First-principles data

## Fe3Co2Ni(11-20) surface in P3m1, No. 156, 4.9 Å film
PBEsol results
remark: not the ground state
computed bandgap energy: 0.00 eV

## MgNiSn2 in Cmmm, No. 65
PBEsol results
DOS near E_F (about ±0.4 eV): 0.372 states/eV per atom

## Ag2GaS3 in Cc, No. 9
PBEsol results
bulk modulus K: 71 GPa

## La2RhGa(010) surface in P21/m, No. 11, 7.8 Å film
PBEsol results
DOS near E_F (about ±0.2 eV): 0.955 states/eV per atom